DFT results

Formula  Case  Method  Mean distance from C to 4 Si neighbours (for the defect's C, 64-site cell, one k-point) [Å]
diamond cubic silicon  substitutional C atom, q = 0, point group T_d  HSE06 at r2SCAN's lattice  2.024